Compound; Symmetry; Method; Reflectance (450 nm) [%]; Reflectance (550 nm) [%]; Reflectance (633 nm) [%]; Reflectance (650 nm) [%]
Zr5Bi2; C2/c, no. 15; r²SCAN; 51; 51; 53; 53
Mg2CuGa2; C2/m, no. 12; r²SCAN; 70; 59; 60; 61
L21 UAu2In; -; r²SCAN; 45; 59; 68; 69
Ca3LaSe4; I4/mmm, no. 139; r2SCAN+rVV10; 15; 9; 8; 8
ZrPdZn; P63/mmc; r²SCAN; 59; 59; 56; 56
BaAlBi2; Cmcm, no. 63; r2SCAN+rVV10; 50; 49; 48; 48
Sc4IrPt2; R-3m; r²SCAN; 36; 52; 55; 55
Ni4SiB; Pnma, no. 62; r²SCAN; 46; 50; 51; 51
Cu12ZnGe3; P4/mmm, no. 123; r²SCAN; 46; 74; 85; 86
Nb14WRh; Cmmm; r²SCAN; 57; 61; 63; 64
CaSb3; C2/m, no. 12; r2SCAN+rVV10; 55; 55; 53; 52
La2Cu4GaGe3; P-4m2, no. 115; r²SCAN; 47; 49; 48; 48